With r2SCAN+D3(BJ), we obtain for a neutral Nb vacancy in ScSi2NbO8 (I-4) (48-atom cell, from the pure elements) a defect formation energy of 17.97 eV. With DFT-LDA, we obtain for a neutral vacancy on the Se sublattice (V$_\text{Se}$) in rhombohedral Pb$_{7}$S$_{5}$Se$_{2}$ (#166) (42-atom cell, from the pure elements) (remark: doubtful: it includes the strain energy of another functional's geometry) a defect formation energy of 2.47 eV. Calculations on a neutral H interstitial in La2VRh3As4 (P-4m2) (30-atom cell, from the pure elements) with GGA-PBEsol yield a defect formation energy of -0.03 eV. With r2SCAN+D3(BJ)-ATM, we obtain for a neutral vacancy on the As sublattice (V$_\text{As}$) (site 2 of 5) in monoclinic In$_{2}$Ga$_{4}$PAs$_{5}$ (#8) (36-atom cell, from the pure elements) a defect formation energy of 3.71 eV. With HSE06 hybrid DFT, we obtain for a neutral Ni-on-Ir antisite defect (Ni$_\text{Ir}$) in rhombohedral IrCoNi$_{2}$Al$_{4}$ (#166) (32-atom cell, from the pure elements) (remark: doubtful: it includes the strain energy of another functional's geometry) a defect formation energy of 1.03 eV. Calculations on a neutral As-on-Ga antisite (next to 2 N) in Ga3B5N4As4 (Cm) (32-atom cell, from the pure elements) with HSE06 hybrid DFT (remark: doubtful: it includes the strain energy of another functional's geometry) yield a defect formation energy of 1.54 eV. Calculations on a neutral vacancy on the Hf sublattice (V$_\text{Hf}$) in cubic HfFe$_{4}$Pt (#216) (24-atom cell, from the pure elements) with MS-B86bl (remark: doubtful: it includes the strain energy of another functional's geometry) yield a defect formation energy of 4.49 eV. Calculations on the neutral B interstitial (B$_\text{i}$) in monoclinic Hf$_{2}$Ta$_{3}$VC$_{6}$ (#12) (36-atom cell, from the pure elements) with SOGGA (remark: doubtful: it includes the strain energy of another functional's geometry) yield a defect formation energy of 1.86 eV. With MACE-MPA-0 (machine-learned potential), we obtain for a neutral Ti interstitial (Ti$_\text{i}$) in trigonal Ti$_{3}$FeS$_{6}$ (#163) (40-atom cell, from the pure elements) a defect formation energy of -1.89 eV. With GGA-PBEsol, we obtain for a neutral Si-on-C antisite (site 2 of 2) in GeSi11C2 (Cm) (28-atom cell, from the pure elements) a defect formation energy of -0.92 eV. With HSE06 hybrid DFT, we obtain for a neutral Pt-on-Au antisite defect (Pt$_\text{Au}$) in rhombohedral Sc$_{4}$Pt$_{2}$AuAg (#166) (32-atom cell, from the pure elements) (remark: doubtful: it includes the strain energy of another functional's geometry) a defect formation energy of -1.16 eV. Calculations on a neutral In-on-Co antisite defect (In$_\text{Co}$) in tetragonal CoCuIn$_{2}$ (#123) (32-atom cell, from the pure elements) with GGA-PBEsol yield a defect formation energy of 1.70 eV. Calculations on a neutral vacancy on the Ta sublattice (V$_\text{Ta}$) (next to 5 Pd and 9 Ta) in tetragonal Ta$_{3}$Pd$_{2}$ (#139) (25-atom cell, Pd-rich) with r2SCAN-L (remark: doubtful: it includes the strain energy of another functional's geometry) yield a defect formation energy of 2.24 eV. Calculations on a neutral vacancy on the In sublattice (V$_\text{In}$) in rhombohedral InMn$_{2}$GaO$_{6}$ (#146) (40-atom cell, from the pure elements) with r2SCAN+rVV10 (remark: doubtful: it includes the strain energy of another functional's geometry) yield a defect formation energy of 3.92 eV. With rev-vdW-DF2, we obtain for a neutral vacancy on the C sublattice (V$_\text{C}$) (next to 4 Mo and 2 W) in orthorhombic WMo$_{3}$C$_{4}$ (#31) (32-atom cell, from the pure elements) (remark: doubtful: it includes the strain energy of another functional's geometry) a defect formation energy of 2.62 eV. Calculations on a neutral Ti-on-Te antisite (next to 3 Mn) in TiMnTe4 (P-3m1) (24-atom cell, from the pure elements) with mBEEF (remark: doubtful: it includes the strain energy of another functional's geometry) yield a defect formation energy of 0.78 eV. With r2SCAN+D3(BJ), we obtain for a neutral S-on-Te antisite defect (S$_\text{Te}$) in trigonal Hf$_{3}$S$_{5}$Te (#157) (54-atom cell, from the pure elements) a defect formation energy of -1.41 eV. Calculations on a neutral Mo vacancy (site 4 of 5) in TaMo7N8 (Cm) (32-atom cell, from the pure elements) with MACE-MPA-0 (machine-learned potential) (remark: doubtful) yield a defect formation energy of 0.92 eV. Calculations on a neutral In vacancy (site 6 of 6) in In3N2As (Cm) (36-atom cell, from the pure elements) with r2SCAN+D4 (remark: doubtful: it includes the strain energy of another functional's geometry) yield a defect formation energy of 2.29 eV. With HSE06 hybrid DFT, we obtain for a neutral Se-on-Zn antisite defect (Se$_\text{Zn}$) (site 3 of 5) in trigonal HgZn$_{5}$Se$_{3}$Te$_{3}$ (#156) (36-atom cell, from the pure elements) a defect formation energy of 2.93 eV. With DFT-LDA, we obtain for a neutral Pt-on-Al antisite defect (Pt$_\text{Al}$) (11-fold site) in trigonal Pt$_{2}$Al$_{3}$ (#164) (45-atom cell, Pt-rich) (remark: doubtful: it includes the strain energy of another functional's geometry) a defect formation energy of -0.08 eV. With r2SCAN meta-GGA, we obtain for a neutral Br-on-Ag antisite (4-fold site) in CsAgBr2Cl (I4/mmm) (30-atom cell, from the pure elements) a defect formation energy of 1.68 eV. Calculations on a neutral vacancy on the Nb sublattice (V$_\text{Nb}$) in triclinic NbWS$_{4}$ (#1) (36-atom cell, from the pure elements) with PET-OMat-S (machine-learned potential) (remark: doubtful: it includes the strain energy of another functional's geometry) yield a defect formation energy of 6.72 eV. Calculations on the neutral Cu interstitial (Cu$_\text{i}$) in orthorhombic Y$_{2}$ScN$_{3}$ (#36) (36-atom cell, from the pure elements) with r2SCAN meta-GGA yield a defect formation energy of 3.06 eV.